Simulation summary

compound & case & functional & remark & stacking energy relative to AbA BcB [meV per unit cell] \\
\hline
a parallel bilayer of MoS2 midway between AbA BcB and AbA CaC stacking & at -1% biaxial strain, sites lettered from the bottom, anions in capitals & HSE06-D3(BJ) on r2SCAN+rVV10 geometries & not checked against measurements; sensitive to the layer spacing, which this method didn't relax & 24.59 \\